r²SCAN on r²SCAN+rVV10 geometries predicts that a surface O atom (bonded to H and Al, and to Al of the adsorbate; 0.2 Å below the adsorbate-free surface's top heavy atom) beside reacted AlMe3 (split into C2H6Al (on O) and CH3 (on Al)) on amorphous Al2O3 with 7.2 OH groups/nm² (adsorbed at a surface density of 0.90 × 10¹⁴ per cm²) (remark: one small patch, and a learned potential made the glass; the surface is metastable, as it has a lower form; other products may be lower) has a ground-state QTAIM charge of O of -1.49 e and a Bader charge of O with the core hole (hole charge included) of -0.86 e.

r²SCAN on r²SCAN+rVV10 geometries gives a Cl atom (in ClH2HfO2; bonded to Hf; accepting an H bond from O) of the adsorbed product of the step O-HfCl2(OH)* + H2O → O-HfCl(OH)2* + HCl (earlier: HfCl4 binds at O-H and loses Cl as HCl, then H2O replaces the grafted group's Cl with OH, releasing HCl) on SiO2(101) (α-cristobalite, single SiOH: 4.9 nm⁻²) (adsorbed at a surface density of 0.61 × 10¹⁴ per cm²) (remark: the product may have lower forms) a ground-state QTAIM charge of Cl of -0.67 e, a Bader charge of Cl with the core hole (hole charge included) of 0.08 e and a Bader electrons gained by the adsorbate upon core-hole creation (overestimates the charge transfer) of 0.15.

r²SCAN+rVV10 gives a gain peak (mostly the symmetric B-H stretch of BH2 bonded to Ge and Si) in the infrared difference spectrum (after less before, reacting groups only, field normal to the surface, 20 cm-1 line width) of the step BH3(g) → BH2* + H* (at the two atoms of one dimer (bare Si and bare Ge)) on Si(001)-(2×1) surface terminated with hydrogen except at the reaction site (2.4 nm² supercell) (remark: the product may have lower forms) a harmonic normal-mode frequency of 2473 1/cm.

LAK on r²SCAN geometries gives a Zn atom (bonded to 4 O; 2.68 Å from the defect) at an O vacancy (charge +2; the missing O was bonded to 3 In and 1 Zn; nearest metals In at 2.2 Å, In at 2.3 Å, In at 2.6 Å, Zn at 2.7 Å and Ga at 3.1 Å) in amorphous InGaZnO4 cooled from the melt at 3 K/ps (remark: such values missed their lab check; a learned potential made the glass) a ⁶⁷Zn NMR quadrupolar coupling parameter C_Q of -18.8 MHz.

harmonic transition-state theory on RPBE//rev-vdW-DF2 predicts that the step NH3* + O* → NH2* + OH* on the Al-terminated γ-TiAl(110) surface (remark: the surface itself rearranges; a lower minimum lies just before the saddle) has a log10 of the forward rate coefficient in s⁻¹ per surface site at 200 °C, for unit coverages of the reactants of -1.2, a log10 of the forward rate coefficient in s⁻¹ per surface site at 300 °C, for unit coverages of the reactants of 1.1 and a log10 of the forward rate coefficient in s⁻¹ per surface site at 400 °C, for unit coverages of the reactants of 2.7.

B2GP-PLYP-D3(BJ)//ωB97X-D3(BJ) gives the gas-phase dissociative ionization e⁻ + Ga(NH2) → Ga⁺ + NH2 + 2 e⁻ (remark: not checked against measurements) a 0 K thermochemical limit for the reaction of 9.63 eV.

r²SCAN+rVV10 gives Pt4/Ir(111) (lowest-energy isomer identified, without surface reaction) (remark: this method missed its lab check; a larger cell may hold a lower, longer shape) a −E_form per atom of the adsorbed cluster, relative to isolated adatoms (positive = stable) of 0.35 eV, a detachment energy of one atom to an isolated adatom of 0.41 eV, a formation energy per atom with respect to bulk metal of 0.59 eV, an Eb/n relative to isolated gas-phase atoms (positive = bound) of 5.52 eV and a reaction energy for dissociation into adsorbed fragments of 2 and 2 atoms of 0.79 eV.

rev-vdW-DF2 gives Mo(N(CH3)2)(NH2) adsorbed on Mo/N-terminated β-Mo2N(001) a minimum Mo-Mo bond length between adsorbate and surface of 2.28 angstrom, a minimum bond length from adsorbed-species nitrogen to surface molybdenum of 2.18 angstrom, a max. Mo-N bond length (adsorbate) of 2.14 angstrom and a max. C-N bond length (adsorbate) of 1.48 angstrom.

GGA-PBEsol predicts that rutile TiO2 with 1 Ti replaced by Al and 1 by Ta in a supercell of 8 formula units (space group Cm, lowest-energy configuration sampled, fully relaxed at zero pressure) (remark: not checked against measurements) has a lowest zone-center optical phonon frequency of the 24-atom cell without LO-TO splitting of 52 1/cm and a highest long-wavelength optical phonon frequency (24-atom cell, no longitudinal-transverse splitting) of 837 1/cm.

r²SCAN gives interstitial oxygen (O_i) diffusion in Al (path: the lowest for long-range travel) an E_mig of 1.24 eV.

r²SCAN-D4//ωB97X-D3(BJ) gives the gas-phase electron-impact dissociative ionization e + PdI2 → PdI⁺ + I + 2e (remark: not checked against measurements; includes a large, rough spin-orbit shift; a ground state's spin is unsure) a 0 K thermochemical limit for the reaction of 10.47 eV.

DFT-LDA predicts that Hf0.5Zr0.5O2 in the monoclinic P21/c phase with cation-site fractions of 6.25% La and 6.25% Ga and a compensating O-site vacancy fraction of 3.12% (cell and ions relaxed to zero stress, single Hf14Zr14La2Ga2O62 SQS cell) (remark: not checked against measurements) has an ε∞ (mean) of 5.06.